* Ca(SeCN)2 in C2/c, (100) surface: DD-RSH-CAM, as a correction to r2SCAN ionization energy (IE) calculated with the DD-RSH-CAM hybrid functional 7.45 eV, E_vac − E_CBM (DD-RSH-CAM) 2.16 eV